CdHgZnTe$_3$ (P3m1); PET-MAD-S 1.6 (machine-learned potential); softest optical mode frequency at q = 0 (negative if unstable) 22.98 cm⁻¹; average lattice thermal conductivity at 300 K 1.786 W/(m K); κ$_L$ (⊥ c, 300 K) 2.071 W/(m K); c-axis lattice thermal conductivity at 300 K 1.215 W/(m K); average lattice thermal conductivity of the isotopically pure crystal at 300 K 1.802 W/(m K)
Sc2ZrIn (P4/mmm), +2% biaxial strain in the (001) plane, other dimensions held; DFT (r2SCAN); softest optical mode frequency at q = 0 (negative if unstable) 105.7 cm⁻¹
LiHfPdAl (F$\bar{4}$3m); PET-MAD-S 1.6+D3(BJ) (machine-learned potential); softest optical mode frequency at q = 0 (negative if unstable) 164.6 cm⁻¹
Pt$_4$GaGe (P4/mmm); DFT (PBEsol); softest optical mode frequency at q = 0 (negative if unstable) 90.01 cm⁻¹; phonon-limited basal-plane resistivity at 300 K 3.465 uOhm cm; phonon contribution to the c-axis resistivity at 300 K 3.451 uOhm cm; total EPC strength λ 0.102; electronic MFP λ$_e$ (T = 300 K) 53.79 nm
Zn$_2$ScSn (P4/mmm); SOGGA; softest optical mode frequency at q = 0 (negative if unstable) 100.4 cm⁻¹
SbTeSe (C2/m); PET-OMAD-S (machine-learned potential); softest optical mode frequency at q = 0 (negative if unstable) 45.52 cm⁻¹
ZrTiTe4 (P2/m), +5.4% shear strain between [010] and [100]; rVV10; softest optical mode frequency at q = 0 (negative if unstable) 71.33 cm⁻¹
Ti$_3$GaC (Pm$\bar{3}$m); DFT (PBEsol); softest optical mode frequency at q = 0 (negative if unstable) 166.1 cm⁻¹
HfTi2Ru3 (P4/mmm); hybrid DFT (HSE06); softest optical mode frequency at q = 0 (negative if unstable) 98.68 cm⁻¹
WSi$_2$ (Fddd); hybrid DFT (HSE06); softest optical mode frequency at q = 0 (negative if unstable) 175.5 cm⁻¹
ordered Hg$_{0.375}$Zn$_{0.625}$S (P3m1); DFT (r2SCAN); softest optical mode frequency at q = 0 (negative if unstable) 15.97 cm⁻¹; κ$_L$ (⊥ c, 300 K) 1.574 W/(m K); average lattice thermal conductivity of the isotopically pure crystal at 300 K 1.166 W/(m K)
NaHgSbSe$_4$ (I$\bar{4}$); DFT (PBEsol); softest optical mode frequency at q = 0 (negative if unstable) 21.90 cm⁻¹
ordered SnS$_{0.25}$Se$_{0.5}$Te$_{0.25}$ (P4mm); DFT (r2SCAN); softest optical mode frequency at q = 0 (negative if unstable) -105.1 cm⁻¹
SrScIr$_4$ (F$\bar{4}$3m), lattice fixed to that of SrYIr$_4$; PET-OMat-S (machine-learned potential); softest optical mode frequency at q = 0 (negative if unstable) 39.32 cm⁻¹
ordered In$_{2.5}$Ga$_{0.5}$S$_4$ (I$\bar{4}$); PET-OMAD-S (machine-learned potential); softest optical mode frequency at q = 0 (negative if unstable) 33.61 cm⁻¹
In$_2$Al$_5$P$_3$Bi$_4$ (R3m), lattice fixed to that of In$_2$Al$_5$P$_3$Sb$_4$; SevenNet-0 (machine-learned potential); softest optical mode frequency at q = 0 (negative if unstable) 14.24 cm⁻¹